TiSi₂(001) (Strukturbericht C54, clean surface), surface Ti atom (bonded to H and 8 Si, and to Si of the adsorbate; 0.1 Å above the adsorbate-free surface's top heavy atom; one of 3 alike) beside intact adsorbed Si2H6, coverage 0.64 per nm²; RPBE ΔSCF on r2SCAN+rVV10 geometries (remark: its lab check passed, but had no case like this; the thin slab distorts; the surface is metastable, as it has a lower form; partly dissociated, with a bond stretched by over 18%; its calibration, in a metal, may not carry over; at best metastable, as a reacted form is lower); core-level Ti 2p3/2 binding energy (from the Fermi level, calibrated to one measured line): 453.89 eV